[r2SCAN] tetragonal scheelite BVO, (1 0 1) slab: surface formation energy = 0.42 J/m^2
[r2SCAN] MgGa2GeN4 (space group Pmn2_1, No. 31), (2 1 0) slab: surface formation energy = 1.89 J/m^2
[r2SCAN+rVV10] Cs3KSe4 (space group Immm), (101) surface: surface formation energy = 0.25 J/m^2
[r2SCAN] zinc-blende MnSe (space group F-43m), (331) surface: surface formation energy = 0.62 J/m^2
[r2SCAN+rVV10] Al5Sb3Te3 (space group Pmm2, No. 25), (1 0 0) slab: surface formation energy = 0.63 J/m^2
[r2SCAN+U] Ni3MnO4 (space group Cmmm, No. 65), (0 1 0) slab: surface formation energy = 1.02 J/m^2
[r2SCAN+rVV10] LiLa3Y3Al3Te2Se12 (space group P3, No. 143), (20-21) slab: surface formation energy = 0.65 J/m^2
[r2SCAN] TiCoB (space group P-62m), (20-21) surface, no spin: surface formation energy = 3.06 J/m^2
[r2SCAN+rVV10] SbTe4 (space group C2/m, No. 12), (2 0 -3) slab: surface formation energy = 0.31 J/m^2
[r2SCAN] dysprosium disilicate (Dy2Si2O7) (space group P-1, No. 2), (0 0 1) slab: surface formation energy = 0.97 J/m^2
[r2SCAN] HgZnSi2P4 (space group I-4, No. 82), (1 2 1) slab: surface formation energy = 0.90 J/m^2
[r2SCAN] CAS2 (CaAl2Si2O8) (space group P-3c1, No. 165), (0001) slab: surface formation energy = 0.88 J/m^2
[r2SCAN+rVV10] Zr2Co2SnTe (space group I-42d, No. 122), (1 1 2) slab, spin polarisation off (remark: may be polar): surface formation energy = 1.98 J/m^2
[r2SCAN] Zn4P6N12S (space group I-43m), (111) surface (remark: may be polar): surface formation energy = 2.09 J/m^2
[r2SCAN] PbSn2O6 (space group Pbcn), (130) surface: surface formation energy = 1.28 J/m^2
[r2SCAN+rVV10] Tl5SrTiVS8 (space group P2, No. 3), (0 1 0) slab: surface formation energy = 0.35 J/m^2
[PBEsol] BaCu3AuTe2 (space group P4/nmm), (102) surface: surface formation energy = 0.55 J/m^2
[r2SCAN] rhombohedral perovskite lanthanum gallate, (12-32) slab: surface formation energy = 1.24 J/m^2
[r2SCAN] K3Pb5ThF17 (space group P1), (100) surface: surface formation energy = 0.39 J/m^2
[r2SCAN] ZnSiSbAs (space group Cc, No. 9), (1 0 0) slab (remark: may be polar): surface formation energy = 0.77 J/m^2
[r2SCAN] CoAl5Te3O18 (space group P321), (11-21) surface, no spin (remark: may be polar): surface formation energy = 1.69 J/m^2
[r2SCAN] ZnHf2Zr3Ta2O16 (space group P-1, No. 2), (-4 1 1) slab: surface formation energy = 1.29 J/m^2
[r2SCAN] fcc Ir (space group Fm-3m), (211) surface: surface formation energy = 3.01 J/m^2
[r2SCAN] α-ThSi2-type lanthanum disilicide, (1 1 2) slab: surface formation energy = 0.76 J/m^2